Computed values

the bands' velocities (r²SCAN, with PBEsol's spin-orbit correction) gives orthorhombic TaTe3 (space group Cmcm) a plasma energy in r2SCAN of 2.86 eV.

r²SCAN gives Sc3Se4 (space group Cmmm) a plasma energy in r2SCAN of 3.40 eV, a resistivity at 300 K of a square wire 8 nm wide in r2SCAN of 47.9 μΩ cm, a phonon-limited resistivity at 77 K by Ziman's formula in r2SCAN of 3.48 μΩ cm, a Drude lifetime of the electrons at 300 K in r2SCAN of 15.2 fs, a rise of the phonon-limited resistivity with temperature at 300 K in r2SCAN of 0.374 % per K and a ratio of the highest to the lowest resistivity by direction in r2SCAN of 1.09.

r²SCAN gives LiCu2Se2 (space group P-3m1) a plasma energy in r2SCAN of 3.06 eV, a resistivity at 300 K of a square wire 8 nm wide in r2SCAN of 59.4 μΩ cm, a phonon-limited resistivity at 77 K by Ziman's formula of 9.27 μΩ cm, a Drude lifetime of the electrons at 300 K in r2SCAN of 10.2 fs, a rise of the phonon-limited resistivity with temperature at 300 K in r2SCAN of 0.354 % per K and a ratio of the highest to the lowest resistivity by direction in r2SCAN of 1.77.

the bands' velocities (r²SCAN, with PBEsol's spin-orbit correction) gives hexagonal In3Ti10Sb3 (space group P-62m) a plasma energy in r2SCAN of 1.88 eV.

r²SCAN predicts that tetragonal Sc2BC2 (space group I4/mmm) has a plasma energy in r2SCAN of 3.86 eV, a phonon-limited resistivity at 77 K by Ziman's formula in r2SCAN of 0.92 μΩ cm, a Drude lifetime of the electrons at 300 K in r2SCAN of 16.1 fs, a rise of the phonon-limited resistivity with temperature at 300 K of 0.493 % per K, a ratio of the highest to the lowest resistivity by direction in r2SCAN of 2.47 and a phonon-limited resistivity at 300 K along the best direction in r2SCAN of 12.26 μΩ cm.

the bands' velocities (r²SCAN, with PBEsol's spin-orbit correction) predicts that orthorhombic HfGe (space group Pnma) has a plasma energy in r2SCAN of 1.85 eV.

r²SCAN gives monoclinic Nb2Ta4C5 (space group C2/m) a plasma energy in r2SCAN of 3.84 eV, a resistivity at 300 K of a square wire 8 nm wide in r2SCAN of 45.3 μΩ cm, a phonon-limited resistivity at 77 K by Ziman's formula in r2SCAN of 3.92 μΩ cm, a Drude lifetime of the electrons at 300 K in r2SCAN of 9.7 fs, a rise of the phonon-limited resistivity with temperature at 300 K in r2SCAN of 0.434 % per K and a ratio of the highest to the lowest resistivity by direction in r2SCAN of 1.50.